Calculated properties

compound	system	functional	remark	⁷¹Ga C_Q [MHz]
amorphous Ga-Zn oxide (Ga:Zn = 1:2)	Ga atom (bonded to 4 O at 1.81 to 1.90 Å), defect-free, quenched sample 7	LAK on r2SCAN geometries	such values missed their lab check; a learned potential made the glass	-17.4